First-principles data

| Compound | Case | Method | Remark | ¹⁷O quadrupolar coupling constant C_Q [MHz] | Quadrupole asymmetry parameter |
|---|---|---|---|---|---|
| baddeleyite-type HfO₂ | Sc substitutional on Hf paired with a Ta substitutional on Hf, charge +1, spin 1/2, about C1 symmetry, nucleus: O with 3 Hf at 2.04 to 2.18 Å, 2.72 Å from the atom with the most spin | HSE06 | the sign means little, as η is near 1 | 1.41 | 0.99 |